Simulation summary

InGaZnO4 (amorphous, low density, 5.24 g/cm³), Ga atom (bonded to 4 O at 1.81 to 1.88 Å) (the 3rd highest in coupling of 4 such), sample 3, generated by quenching, no defect introduced by r2SCAN (remark: such values missed their lab check; a learned potential made the glass) → quadrupole coupling C_Q of ⁷¹Ga -11.8 MHz, field-gradient asymmetry η 0.82